Calculated properties

Within DFT (PBEsol), Pt3Si (space group C2/m) (+1.5% biaxial strain in the (001) plane) is found to have an electronic density of states near the Fermi level (within about 0.2 eV) of 0.226 states/eV per atom, a ΔE vs. the undeformed cell of 5.485 meV/atom and an avg. in-plane stress (+ = tension) of 3.948 GPa. MnCo5Ga2 (space group No. 139) (+2% equibiaxial strain in (110), other strain components zero) was studied in DFT (PBEsol), where its electronic density of states near the Fermi level (within about 0.2 eV) equals 0.785 states/eV per atom, its near-EF spin polarization equals -33.64 %, its maximum atom-resolved spin moment equals 2.799 Bohr magnetons, its ΔE vs. the undeformed cell equals 11.37 meV/atom and its avg. in-plane stress (+ = tension) equals 8.008 GPa. ordered Sn0.5Si2.5C (space group No. 25) was studied in SCAN+rVV10, where its electronic density of states near the Fermi level (within about 0.2 eV) equals 0.240 states/eV per atom. ZrTa5C4 (space group P3m1) was studied in rev-vdW-DF2, where its electronic density of states near the Fermi level (within about 0.2 eV) equals 0.571 states/eV per atom. Within revTPSS, LiMoPO (space group No. 51) is found to have an electronic density of states near the Fermi level (within about 0.2 eV) of 0.618 states/eV per atom. Within rVV10, BiSb2Te4 (space group No. 166) (remark: doubtful) is found to have an electronic density of states near the Fermi level (within about 0.2 eV) of 0.568 states/eV per atom. ZnAg3 (space group No. 221) was studied in vdW-DF-cx, where its electronic density of states near the Fermi level (within about 0.2 eV) equals 0.258 states/eV per atom, its mean Fermi speed equals 12.25 10⁵ m/s, its Hill-averaged shear modulus GH equals 35.16 GPa, its Hill-averaged Young's modulus equals 95.70 GPa, its C11 equals 134.5 GPa and its C12 equals 104.6 GPa. Sr2CuO2ClI (space group I4mm) was studied in DFT (PBEsol), where its electronic density of states near the Fermi level (within about 0.2 eV) equals 0.131 states/eV per atom. MoPdNi2Ge2 (space group P4mm) was studied in DFT (PBEsol), where its electronic density of states near the Fermi level (within about 0.2 eV) equals 0.854 states/eV per atom. MnCo (space group Pm-3m) (+4.5% uniaxial strain along [001]) was studied in DFT (r2SCAN), where its electronic density of states near the Fermi level (within about 0.2 eV) equals 0.778 states/eV per atom, its mean Fermi speed equals 3.475 10⁵ m/s, its near-EF spin polarization equals 84.99 %, its maximum atom-resolved spin moment equals 3.019 Bohr magnetons, its ΔE vs. the undeformed cell equals 16.59 meV/atom and its uniaxial stress σ (positive in tension) equals 8.823 GPa. Within MS2, NiGe3S4 (space group No. 47) is found to have an electronic density of states near the Fermi level (within about 0.2 eV) of 0.252 states/eV per atom, a near-EF spin polarization of -34.62 % and a maximum atom-resolved spin moment of 1.293 Bohr magnetons. Within DFT (PBEsol), Sn3Ti3CoSeS (space group No. 174) is found to have an electronic density of states near the Fermi level (within about 0.2 eV) of 0.909 states/eV per atom. BaCoZn3 (space group No. 221) was studied in DFT (r2SCAN), where its electronic density of states near the Fermi level (within about 0.2 eV) equals 0.489 states/eV per atom. Within vdW-DF3-opt1, La3Cu2Sn4 (space group No. 12) ((100) in-plane biaxial strain of +2%) is found to have an electronic density of states near the Fermi level (within about 0.2 eV) of 0.446 states/eV per atom. Zr3Pd5 (space group No. 123) (under uniaxial strain of +1.5% in the [110] direction) was studied in r2SCAN-L, where its electronic density of states near the Fermi level (within about 0.2 eV) equals 0.550 states/eV per atom. Within BEEF-vdW, TaNi6Cd (space group P4/mmm) (-3% biaxial strain in the (001) plane, other dimensions held) is found to have an electronic density of states near the Fermi level (within about 0.2 eV) of 0.786 states/eV per atom, a ΔE vs. the undeformed cell of 30.32 meV/atom and an avg. in-plane stress (+ = tension) of -13.27 GPa.